Computed values

* FrTl2Cl3 (I4/mmm): r2SCAN+SOC valence-band spin-splitting energy 0.00 meV, k-linear spin-splitting coefficient of the valence band 0.00 eV Å, conduction-band spin splitting 0.00 meV, CB spin-splitting coefficient α 0.00 eV Å
* La-Ag-Zn-Ga compound La2Ag4ZnGa3 (No. 115): r2SCAN interband part of Im ε(ω) at a photon energy of 0.5 eV 92, interband part of Im ε(ω) at a photon energy of 0.75 eV 42, interband part of Im ε(ω) at a photon energy of 1 eV 29, interband part of Im ε(ω) at a photon energy of 1.25 eV 21, interband part of Im ε(ω) at a photon energy of 1.5 eV 17, interband part of Im ε(ω) at a photon energy of 2 eV 13
* C10H24Mn2O14 (No. 2): r2SCAN+rVV10 per-atom electron population of the occupied Mn(3d) states 5.2, occupied Mn 3d band center relative to the valence band maximum -1.56 eV, per-atom electron population of the occupied H(1s) states 0.5, occupied H 1s band center relative to the valence band maximum -6.95 eV, per-atom electron population of the occupied C(2p) states 2.5, occupied C 2p band center relative to the valence band maximum -6.21 eV
* Sr4AgSn8 (Pmm2): r2SCAN Drude plasma frequency 4.71 eV, rms electron group velocity at EF 7.38 ×10⁵ m/s, bulk resistivity × electron mean free path 17.9 ×10⁻¹⁶ Ω m², smallest intraband plasma frequency 1.84 eV, maximum plasma frequency 5.83 eV, resistivity × MFP along the best axis 12.3 ×10⁻¹⁶ Ω m²